Task: estimate the r2SCAN meta-GGA result for Ca2Au6Si3(10-10) [P-62m, no. 189].
Answer: surface energy 0.9 J/m²